platinum diphosphide (PtP₂) [C2/c], at the lattice parameters of NiP₂ by DFT-PBE (remark: without LO-TO splitting) -> highest zone-center phonon frequency 574 cm-1
α-arsenic by DFT-PBE -> density 5.510 g/cm³, mean distance to the nearest neighbour 2.555 Å, lattice constant a 3.817 Å, lattice constant c 10.74 Å, mean distance from the As site to its 6 nearest neighbours 2.865 Å; vs experiment: density 5.72 g/cm³ (grey metallic (rhombohedral)), a = 3.76, c = 10.555 Å (arsenic structure, 299 K, X-ray diffraction)
MgCd2SeTe2 [Cm] by DFT-PBEsol (remark: doubtful) -> static dielectric constant 10.2
BiInSnTe₄, 2D form, -0.75% in-plane biaxial strain by MACE-MPA-0 (machine-learned potential) -> energy relative to the unstrained cell 0.714 meV/atom, mean in-plane stress, positive in tension -0.648 N/m